Simulation summary

HSE06 ΔSCF on r2SCAN+rVV10 geometries run on bare (0001) face of beta-Si3N4, C atom (in C11H22HfN3; bonded to 3 H and N; one of 6 alike) of reacted HfCp(NMe2)3 (split into C11H22HfN3 (on N and Si) and H (on N)), adsorbed at an areal density of 0.67/nm² (remark: its lab check passed, but had no case like this; the surface is metastable, as it has a lower form; other products may be lower) finished: core-level C 1s binding energy (from the vacuum level of the adsorbate-free surface, calibrated to one measured line) = 290.99 eV
HSE06 ΔSCF on r2SCAN+rVV10 geometries run on (0001)-oriented α-Al2O3 with its surface hydroxylated to 15.3 bridging OH per nm², C atom (in a molecule with no bond to the surface; bonded to H, 2 C and Ru; one of 5 alike) of intact adsorbed (2,4-dimethylpentadienyl)(ethylcyclopentadienyl)ruthenium, adsorbed at an areal density of 0.73/nm² (remark: its lab check passed, but had no case like this) finished: core-level C 1s binding energy (from the vacuum level of the adsorbate-free surface, calibrated to one measured line) = 289.07 eV
PBEsol ΔSCF on r2SCAN+rVV10 geometries run on Si0.5Ge0.5(100), with OH on each dimer's Si and H on its Ge, on alternate sides of the row, C atom (in C8H25N4Zr; bonded to 3 H and N; one of 8 alike) of reacted Zr(NMe2)4 (turned into C8H25N4Zr (with H from the slab, on O)), coverage 0.82 per nm² (remark: its lab check passed, but had no case like this; one random arrangement of the alloy; other products may be lower) finished: core-level C 1s binding energy (from the vacuum level of the adsorbate-free surface, calibrated to one measured line) = 290.25 eV
PBEsol ΔSCF on r2SCAN+rVV10 geometries run on hydroxylated m-HfO2(-111) termination (per nm²: 2.3 terminal OH, 2.3 μ-OH, 2.3 H2O), C atom (in C12H33HfN4; bonded to 3 H and C; one of 4 alike) of reacted Hf(NEtMe)4 (turned into C12H33HfN4 (with H from the slab, on Hf and O)), adsorbed at an areal density of 0.76/nm² (remark: its lab check passed, but had no case like this; other products may be lower) finished: core-level C 1s binding energy (from the vacuum level of the adsorbate-free surface, calibrated to one measured line) = 289.73 eV
r2SCAN ΔSCF on r2SCAN+rVV10 geometries run on H_fcc/Ru(0001) at θ_H = 1, C atom (in a molecule with no bond to the surface; bonded to 2 H and 2 C; one of 4 alike) of intact adsorbed HexSH, adsorbed at an areal density of 0.99/nm² (remark: its lab check passed, but had no case like this; the hole is probably overscreened in this small cell) finished: core-level C 1s binding energy (from the Fermi level, calibrated to one measured line) = 284.25 eV
RPBE ΔSCF on r2SCAN+rVV10 geometries run on adsorbate-free Mo (110) facet, C atom (bonded to O and 2 C, and to Mo of the surface; C-O 1.40 Å, C-C 1.46 to 1.51 Å, C-surface Mo 2.22 Å; one of 2 alike) of intact adsorbed Ru(acac)3, adsorbed at an areal density of 0.65/nm² (remark: its lab check passed, but had no case like this; partly dissociated, with a bond stretched by over 18%; at best metastable, as a reacted form is lower) finished: core-level C 1s binding energy (from the Fermi level, calibrated to one measured line) = 285.23 eV